First-principles data

Compound  Space group  Theory  Result
Cs2AsBr5  I4mm  r2SCAN+rVV10  energy above hull (E_hull) 39 meV atom⁻¹; cohesive energy E_c 2.81 eV atom⁻¹; density ρ 4.03 g cm⁻³
PuRbCs2F6  Fm-3m  r²SCAN  density-of-states mass of conduction electrons 34 m_0; effective DOS N_c (T = 300 K) 5e+21 cm^-3; E(next same-spin CB) − E(lowest CB) 0.00 eV; absolute energy difference between the majority- and minority-spin conduction band edges 0.17 eV; effective hole mass for density of states calculations 29 m_0; valence-band effective DOS at 300 K 3.8e+21 cm^-3
ScCrPt4Ga2  P4/mmm  r²SCAN  bulk modulus B 186 GPa
MgO  Fm-3m  r²SCAN  density-of-states mass of conduction electrons 0.37 m_0; effective DOS N_c (T = 300 K) 5.6e+18 cm^-3; hole effective mass m_h* 2.2 m_0; effective hole mass for density of states calculations 5.0 m_0; valence-band effective DOS at 300 K 2.8e+20 cm^-3; E(VB) − E(VB−1) 0.00 eV
Rh3Hf2Mg2  R-3m  r²SCAN  absorption cross section per unit volume of a small sphere in water from 400 to 700 nm 20 μm²/μm³; absorption cross section per unit volume of a small sphere in water from 700 to 1350 nm 6.9 μm²/μm³
Al5Ca4  P6_3/mmc  r²SCAN  formation energy per atom -0.32 eV atom⁻¹
SrS2O6  R3  HSE06  calculated E_gap 6.93 eV
Bi2Cu2CeLaSb2  P4mm  r2SCAN+rVV10  Sb 5s orbital occupancy per atom 1.6; occupied Sb 5s band centre relative to E_F -9.79 eV; Sb 5p orbital occupancy per atom 3.8; occupied Sb 5p band centre relative to E_F -3.06 eV